Formula & Symmetry & Method & Result \\
\hline
Sr$_{2}$Pd$_{4}$AgSn$_{3}$ & P-4m2 & r²SCAN & ε$_{2}$^inter(0.5 eV) 67; ε$_{2}$^inter(0.75 eV) 49; ε$_{2}$^inter(1 eV) 26; ε$_{2}$^inter(1.25 eV) 20; ε$_{2}$^inter(1.5 eV) 14; ε$_{2}$^inter(2 eV) 7.6 \\
In2Ga17 & R-3m & r²SCAN & enthalpy of formation 0.13 eV/atom \\